r2SCAN run on tetragonal BeGeAs2 (I-42d), at 600 K finished: intragrain lattice thermal conductivity along a for a grain size of 100 nm = 8.9 W/m·K, intragrain lattice thermal conductivity along b for a grain size of 100 nm = 8.9 W/m·K, grain-interior phonon thermal conductivity parallel to c at 100 nm grain size = 8.0 W/m·K
r2SCAN run on orthorhombic PrInO3 (praseodymium indate) (Pnma), at 600 K finished: intragrain lattice thermal conductivity along a for a grain size of 100 nm = 1.8 W/m·K, intragrain lattice thermal conductivity along b for a grain size of 100 nm = 1.8 W/m·K, grain-interior phonon thermal conductivity parallel to c at 100 nm grain size = 1.8 W/m·K
r2SCAN+U run on ZnNiF4 (P-1), at 300 K finished: intragrain lattice thermal conductivity along a for a grain size of 100 nm = 1.8 W/m·K, intragrain lattice thermal conductivity along b for a grain size of 100 nm = 1.6 W/m·K, grain-interior phonon thermal conductivity parallel to c at 100 nm grain size = 2.3 W/m·K
r2SCAN run on tetragonal AgAlGeO4 (I-4), at 300 K finished: intragrain lattice thermal conductivity along a for a grain size of 100 nm = 2.3 W/m·K, intragrain lattice thermal conductivity along b for a grain size of 100 nm = 2.3 W/m·K, grain-interior phonon thermal conductivity parallel to c at 100 nm grain size = 1.9 W/m·K
r2SCAN run on tetragonal SrGa2S4 (strontium thiogallate) (I422), at 600 K finished: intragrain lattice thermal conductivity along a for a grain size of 100 nm = 0.80 W/m·K, intragrain lattice thermal conductivity along b for a grain size of 100 nm = 0.80 W/m·K, grain-interior phonon thermal conductivity parallel to c at 100 nm grain size = 2.9 W/m·K
r2SCAN run on triclinic Tm2Cu(SO4)2(TeO3)2 (P-1), at 300 K finished: intragrain lattice thermal conductivity along a for a grain size of 100 nm = 2.0 W/m·K, intragrain lattice thermal conductivity along b for a grain size of 100 nm = 1.4 W/m·K, grain-interior phonon thermal conductivity parallel to c at 100 nm grain size = 1.4 W/m·K
r2SCAN+U run on triclinic Ba2NiTe4O10Cl2 (P-1), at 600 K finished: intragrain lattice thermal conductivity along a for a grain size of 100 nm = 1.0 W/m·K, intragrain lattice thermal conductivity along b for a grain size of 100 nm = 0.79 W/m·K, grain-interior phonon thermal conductivity parallel to c at 100 nm grain size = 1.2 W/m·K
r2SCAN run on monoclinic KNaTiO3 (C2/c), at 300 K finished: intragrain lattice thermal conductivity along a for a grain size of 100 nm = 2.7 W/m·K, intragrain lattice thermal conductivity along b for a grain size of 100 nm = 2.4 W/m·K, grain-interior phonon thermal conductivity parallel to c at 100 nm grain size = 5.2 W/m·K
r2SCAN+rVV10 run on Cu2CrS4 (P-42m), at 600 K finished: intragrain lattice thermal conductivity along a for a grain size of 100 nm = 4.1 W/m·K, intragrain lattice thermal conductivity along b for a grain size of 100 nm = 4.1 W/m·K, grain-interior phonon thermal conductivity parallel to c at 100 nm grain size = 0.67 W/m·K
r2SCAN run on monoclinic MgZn2O3 (Cc), at 300 K finished: intragrain lattice thermal conductivity along a for a grain size of 100 nm = 12 W/m·K, intragrain lattice thermal conductivity along b for a grain size of 100 nm = 11 W/m·K, grain-interior phonon thermal conductivity parallel to c at 100 nm grain size = 13 W/m·K
r2SCAN+rVV10 run on orthorhombic GaCrSe3 (Cmc2_1), at 300 K finished: intragrain lattice thermal conductivity along a for a grain size of 100 nm = 10 W/m·K, intragrain lattice thermal conductivity along b for a grain size of 100 nm = 0.49 W/m·K, grain-interior phonon thermal conductivity parallel to c at 100 nm grain size = 6.1 W/m·K
r2SCAN run on monoclinic AlRuO4 (P2_1/c), at 600 K finished: intragrain lattice thermal conductivity along a for a grain size of 100 nm = 7.4 W/m·K, intragrain lattice thermal conductivity along b for a grain size of 100 nm = 7.4 W/m·K, grain-interior phonon thermal conductivity parallel to c at 100 nm grain size = 9.0 W/m·K
r2SCAN run on tetragonal SmPS4 (I4_1/acd), at 600 K finished: intragrain lattice thermal conductivity along a for a grain size of 100 nm = 0.80 W/m·K, intragrain lattice thermal conductivity along b for a grain size of 100 nm = 0.80 W/m·K, grain-interior phonon thermal conductivity parallel to c at 100 nm grain size = 0.85 W/m·K
r2SCAN run on hexagonal gallium(III) sulfide (P6_1), at 600 K finished: intragrain lattice thermal conductivity along a for a grain size of 100 nm = 1.9 W/m·K, intragrain lattice thermal conductivity along b for a grain size of 100 nm = 1.9 W/m·K, grain-interior phonon thermal conductivity parallel to c at 100 nm grain size = 1.9 W/m·K
r2SCAN run on AgGeSbO5 (C2/c), at 600 K finished: intragrain lattice thermal conductivity along a for a grain size of 100 nm = 1.7 W/m·K, intragrain lattice thermal conductivity along b for a grain size of 100 nm = 1.3 W/m·K, grain-interior phonon thermal conductivity parallel to c at 100 nm grain size = 1.4 W/m·K
r2SCAN run on orthorhombic InO(OH) (indium oxyhydroxide) (Pmn2_1), at 600 K finished: intragrain lattice thermal conductivity along a for a grain size of 100 nm = 7.0 W/m·K, intragrain lattice thermal conductivity along b for a grain size of 100 nm = 4.0 W/m·K, grain-interior phonon thermal conductivity parallel to c at 100 nm grain size = 5.0 W/m·K